Compound, Symmetry, Case, measured, Theory, Remark, Computed E_g [eV]
Li₂HfP₂, P-3m1, -, -, r2SCAN, -, 0.00
YZn₃As₃, P6₃/mmc, in the unit cell of YZn₃P₃, -, HSE06, -, 0.51
Ge₃Si₂, R-3m, "biaxial ε_∥ = +3%, (0001) plane", "Si0.4Ge0.6 (alloy, amorphous): optical gap = 1.53 eV (film, hydrogenated (about 10 at.% H), E04 gap (absorption 10^4 cm-1), photothermal deflection spectroscopy)", OFR2, doubtful: the gap is so narrow that the bands may be crossed or inverted, 0.14
Ti₄AuCu, P4/mmm, -, -, HISS, -, 0.00
ZnIn2SnAs4, I-42m, on the lattice of ZnIn2SnP4, -, HSE06, -, 1.06
BaSrCd2F8, Cm, -, -, HSE06, -, 5.69
NaBa2AgBr6, R3, at 1 GPa, -, HSE06, -, 4.33
Ti₂GaB₆, R-3m, -, -, SCAN, -, 0.00
In3Al2P2Sb3, R3m, -, -, r2SCAN, doubtful: the gap is so narrow that the bands may be crossed or inverted, 0.08
ZrW₃S₇Se, P3m1, -, -, r²SCAN+rVV10+SOC, -, 0.00
BTaO4, F-43m, -, -, vdW-DF3-opt1, -, 4.70
BaLa₂Hg₃, P4/mmm, -, -, HSEsol, -, 0.00
InAlTe₂, I4/mcm, -, -, AK13, -, 0.25
ScGe₂SbSe₅, Cm, -, -, MS2, -, 0.78
CuAg₃In₂, P2/m, -, -, r2SCAN, -, 0.00
Sc₂CuAg, P4/mmm, -, -, WC, -, 0.00
Ga₄AlAs₂P₃, Imm2, -, -, GW (G₀W₀@r²SCAN), -, 2.09
Mg₄Au₄GaHg₃, P-43m, -, -, r²SCAN+rVV10, -, 0.00
Nb₂PdSi₂, Immm, -, -, HSE06, -, 0.00
Zn4SSeTe2, Cm, -3% uniaxial strain along [010], -, DD-r²SCANH, -, 1.49
CsKIn2Pb2, P4mm, -, -, HISS, -, 0.00
L21 HfCo₂Ga, -, uniaxial [111] strain of -3%, -, PBEsol, -, 0.00
Pd₅ZnAs, P4/mmm, -, -, HSE06, -, 0.00
SrCa₂Cd₃Se₆, C2, -, -, HSE06, -, 2.09
Na₂ZnPbSeS₃, Cm, -, -, B1WC, -, 1.25
Cs₂AgAuTe₂, P-6m2, "uniaxial ε_[0001] = +1%, ε_⊥ = 0", -, r2SCAN, -, 0.00
SrCa₅Se₆, C2/m, -, -, HSE12+SOC, -, 3.18
15R-ZnS, R3m, -3% uniaxial strain along [1-100], unstrained ZnS (phase not stated): band gap = 3.6 eV (300 K), DSH, -, 3.96
Ge₃SiO₈, R-3, -, -, M06-2X, -, 8.07
double perovskite strontium aluminum niobate, -, "biaxial ε_∥ = +0.5%, (110) plane", -, PBEsol, -, 3.01
SrAg5Zn, I-4m2, -, -, HSE06, -, 0.00
Pb3S2Se, P-3m1, -, -, TASK, -, 1.47